First-principles data

PBE run on orthorhombic PtNiSi2 [Pmc21, #26], under uniaxial strain of -1% in the [010] direction finished: density of states at the Fermi energy = 0.236 states/eV per atom, total energy per atom referenced to zero strain = 0.705 meV/atom, tension-positive uniaxial stress = -1.724 GPa
revPBE run on hexagonal Hf3Co3Ge2Si [P-6, #174] finished: density of states at the Fermi energy = 0.716 states/eV per atom
PW91 run on Ta2TiC2 [R-3m], on the lattice of Ta2VC2 finished: density of states at the Fermi energy = 0.221 states/eV per atom
rev-vdW-DF2 run on TaWAl [P-6m2] finished: density of states at the Fermi energy = 0.622 states/eV per atom, mean Fermi velocity ⟨vF⟩ = 4.818 10⁵ m/s